First-principles data

When BiTiBO5 (C2/c) is calculated with DFT-r2SCAN, the electron effective mass is 2.20 mₑ. We ran DFT-r2SCAN on AgGa(SO4)2 (C2/m, no. 12) and found that its electron effective mass is 0.49 mₑ.